Computed values

We ran HSE06 on FePd4CoPt3 (space group Cm) (remark: doubtful: it includes the strain energy of another functional's geometry) and found that its energy of mixing from FePd4Pt4 and FePd4Co4 in the C2/m structure is -59.72 meV/atom.